At the PBEsol level, BaBi2O6 (P-31m, trigonal) shows a bulk modulus of 75 GPa. According to rVV10, Co2CrTe4 (P-42m, tetragonal) (remark: not the ground state) has a bulk modulus of 26 GPa.